First-principles data

formula, case, method, remark, result
gas-phase reaction HfCp2Cl2 + Si(OH)2(OSiH3)2 → Hf(OSi(OH)(OSiH3)2)Cp2Cl + HCl, second reactant: a molecular model of a geminal silanol; surface modeled: silica, transition-state theory with Eckart tunneling on r2SCAN-D4//ωB97X-D3(BJ), "not checked against measurements; overstated, as the saddle lies below the reactants", decadic logarithm of the reaction rate constant in cm³ per molecule per second at 100 °C in the high-pressure limit -16.6; decadic logarithm of the reaction rate constant in cm³ per molecule per second at 200 °C in the high-pressure limit -17.0; decadic logarithm of the reaction rate constant in cm³ per molecule per second at 300 °C in the high-pressure limit -17.1; decadic logarithm of the reaction rate constant in cm³ per molecule per second at 400 °C in the high-pressure limit -17.3
rhombohedral yttrium oxyfluoride, B at an interstitial site, r2SCAN with HSE06 band edges, a lower state may be missing, most positive thermodynamically stable charge state 3 e; lower end of the stable charge-state range -3 e
gas-phase reaction RuF5 + NH3 → RuF4(NH2) + HF, -, CCSD(T)//PBE0-D3(BJ), not checked against measurements, "reaction enthalpy change, ΔH_rxn (298 K) -107.9 kJ/mol"
"Ti(OiPr)4 adsorbed on hydroxylated monoclinic HfO2(-111), with 2.3 terminal OH and 2.3 bridging OH per nm²", 0.57 intact molecules per nm², ωB97M-V//r2SCAN+rVV10, not checked against measurements, "E_slab+ads − E_slab − E_ads,free -3.58 eV"
gaseous SnHCl2, name: dichlorohydridotin, ωB97M-V//ωB97X-D3(BJ), -, Sn 5p contribution to the orbital from which the electron is removed in vertical ionisation 38 %; Cl 3p contribution to the orbital from which the electron is removed in vertical ionisation 26 %; Sn 5s contribution to the orbital from which the electron is removed in vertical ionisation 21 %; H 1s contribution to the orbital from which the electron is removed in vertical ionisation 10 %; residual weight of the vertically ionized orbital after projecting out the occupied free-atom shells 4 %; rms radius of the hole orbital for vertical ionization 1.9 Å
polar orthorhombic (Pca21) Hf0.75Zr0.25O2 with uncompensated vacancies on 3.12% of the O sites, "stress-free, one quasi-random Hf24Zr8O62 cell", r2SCAN+rVV10, -, "mean Hf charge state from Bader partitioning, positive for electron loss 2.69 e; mean Zr charge state from Bader partitioning, positive for electron loss 2.49 e; mean O charge state from Bader partitioning, positive for electron loss -1.36 e"
Si substituting for Al at the Σ5 (210)[001] symmetric tilt grain boundary in L12 Al3Sc, number of solute atoms per unit GB area = 0.89 nm⁻², RPBE, not checked against measurements, "segregation energy at the most favourable site relative to the corresponding bulk Al3Sc site, negative if bound -0.47 eV"
(01-12) facet of InF3, "reaction In* + 3 F* + 3 HI(g) → In vacancy + InI3(g) + 3 HF(g) at a top In atom (originally bonded to 6 F), periodic surface cell, 1.17 nm² in area", r2SCAN+rVV10, this method missed its lab check on which materials etch, net reaction energy per atom removed 2.19 eV
Si(110) with a chemisorbed chlorine overlayer, "band of the antisymmetric Si-Cl stretch of Cl bonded to Si (2 modes per cell) at the reacting site after the step SiCl2(g) + Cl* → SiCl3* (at a surface Si atom), computational cell 1.3 nm² in area", PBEsol, "not checked against measurements; the product may have lower forms; rough, from few k-points", "integrated IR absorption intensity per cell, summed over both in-plane polarisations 380 km/mol"
a-InGaZnO4 model prepared by cooling at 270 K/ps, "O atom (bonded to 1 In, 1 Ga and 1 Zn at 1.82 to 2.04 Å), quenched, defect-free, sample ID 6", r2SCAN, such values missed their lab check; a learned potential made the glass, nuclear quadrupole coupling constant C_Q of ¹⁷O 5.24 MHz; η_Q 0.27
In-Ga-O in the amorphous phase (In:Ga at. ratio 1:1), "O atom (bonded to 1 In and 2 Ga; 2.92 Å from the defect) at an O vacancy (charge +2; the missing O was bonded to 1 In and 2 Ga; nearest metals Ga at 1.9 Å, In at 2.5 Å, Ga at 2.7 Å, In at 3.4 Å and Ga at 3.5 Å)", LAK on r2SCAN geometries, such values missed their lab check; a learned potential made the glass; includes a lasting rearrangement of the glass, nuclear quadrupole coupling constant C_Q of ¹⁷O 3.87 MHz
I loss from adsorbed SiI3N(C(CH3)(NCH(CH3)2))(CH(CH3)2) to give SiI2N(C(CH3)(NCH(CH3)2))(CH(CH3)2)* and I* on the Si termination of NiSi2(111), -, harmonic transition-state theory on r2SCAN+rVV10//rev-vdW-DF2, "the same calculation in rev-vdW-DF2 missed its lab check on barriers; a lower, chelated state may have been missed; the barrier may be too low, as DFT didn't follow the whole path", lg(k_fwd/s⁻¹) at 200 °C 9.2; lg(k_fwd/s⁻¹) at 300 °C 9.8; lg(k_fwd/s⁻¹) at 400 °C 10.3